Calculated properties

trigonal Ta4VCN4 (P3m1, No. 156)
functional: DFT (LDA)
density of states within about 0.2 eV of the Fermi energy: 0.353 states/eV per atom

hexagonal LaPt4Pd (P-6m2, No. 187)
functional: AM05+SOC
remark: doubtful: it includes the strain energy of another functional's geometry
formation energy per atom: -0.7 eV/atom

tetragonal MgCdHgSe3 (P-4m2, No. 115)
functional: DFT-PBEsol
lowest ω_opt(Γ) (< 0 if imaginary): 20.96 cm^-1
direction-averaged lattice contribution to the thermal conductivity at room temperature: 1.473 W m⁻¹ K⁻¹
in-plane (⊥ c) lattice thermal conductivity at room temperature: 1.760 W m⁻¹ K⁻¹
phonon thermal conductivity along the c-axis at room temperature: 0.900 W m⁻¹ K⁻¹
orientation-averaged phonon thermal conductivity at room temperature for isotopically pure material: 1.489 W m⁻¹ K⁻¹

hexagonal SrAuSi (P-6m2, No. 187)
functional: hybrid DFT (HSE06)
stiffness matrix element C13: 43.01 GPa
stiffness matrix element C33: 70.72 GPa
stiffness matrix element C44: 30.21 GPa
polycrystalline Poisson's ratio ν (Hill average): 0.296
polycrystalline longitudinal sound velocity: 3.871 km s⁻¹
aggregate shear-wave velocity V_S: 2.083 km s⁻¹

tetragonal Ti4Cr (I4/m, No. 87), +3% biaxial strain parallel to (001)
functional: AM05
density of states within about 0.2 eV of the Fermi energy: 1.507 states/eV per atom
energy difference ΔE with respect to the unstrained lattice: 17.05 meV atom⁻¹
mean in-plane stress σ_∥ (positive = tensile): 5.697 GPa

monoclinic TaNb5N3 (Cm, No. 8)
functional: DFT (LDA)
remark: doubtful: it includes the strain energy of another functional's geometry
formation energy per atom: -1.2 eV/atom

trigonal B4P3Sb (P3m1, No. 156), ε_[1-100] = +0.5%, uniaxial
functional: hybrid DFT (HSE06)
calculated bandgap energy: 0.6 eV

rhombohedral Sn7Si3 (R3m, No. 160)
functional: hybrid DFT (HSE06)
formation energy per atom: 0.1 eV/atom

LaPtIrGe2 (I-4m2)
functional: DFT (r2SCAN)
density of states within about 0.2 eV of the Fermi energy: 0.703 states/eV per atom
orientationally averaged unscreened plasma frequency: 3.360 eV
in-plane Drude plasma frequency: 3.093 eV
Drude plasma energy ħω_p along the c axis: 3.838 eV
⟨ρλ⟩ (orientational average): 16.64 10⁻¹⁶ Ω m²
ρ_0λ within the basal plane: 17.01 10⁻¹⁶ Ω m²

MgSn2S3 (Immm)
functional: DFT (LDA)
calculated bandgap energy: 0.0 eV

triclinic Sc2TeSe3 (P1, No. 1)
functional: PET-OMat-S (machine-learned potential)
lowest ω_opt(Γ) (< 0 if imaginary): 46.05 cm^-1

KScTi2O6 (Imm2)
functional: SevenNet-0 (machine-learned potential)
formation energy per atom: -2.9 eV/atom

monoclinic Ba5RaAs3I3 (Cm, No. 8)
functional: DFT (r2SCAN)
remark: doubtful
m_e*: 0.46 mₑ

trigonal Ca2MgO3 (P-3m1, No. 164)
functional: rSCAN
direction-averaged hole mass m_h (harmonic mean): 0.932 mₑ

orthorhombic Sr2Ag2AsPO8 (Amm2, No. 38), ε_[010] = -2%, uniaxial
functional: vdW-DF-cx
calculated lowest direct bandgap: 2.294 eV

tetragonal WIrCu (P4/nmm, No. 129)
functional: PET-OMat-S (machine-learned potential)
cell volume per atom: 14 Å³/atom